DFT results

crystal & system & functional & mag. moment on the SiO3 (atomic spheres, 6.58 fs) [μ_B] & mag. moment on the SiO3 (atomic spheres, 13.52 fs) [μ_B] & mag. moment on the SiO3 (atomic spheres, 22.25 fs) [μ_B] & mag. moment on the SiO3 (atomic spheres, 31.61 fs) [μ_B] & mag. moment on the SiO3 (atomic spheres, 42.15 fs) [μ_B] & mag. moment on the SiO3 (atomic spheres, 52.75 fs) [μ_B] \\
\hline
(10-10) facet of β-Si3N4, bare before replacement of 2 N by 3 O at 3.0 nm⁻² & recoil ejection of SiO3 from the surface, 27.13 eV recoil along the outward surface normal applied to SiO3 as a unit, bridging ligands included, 1 Si-N and 3 O-Si surface bonds, Si 1.04 Å beneath the topmost atom, 1.32 nm² supercell, T = 0 K, single MD trajectory & r²SCAN molecular dynamics & 0.00 & 0.00 & 0.00 & 0.00 & 0.64 & 0.84 \\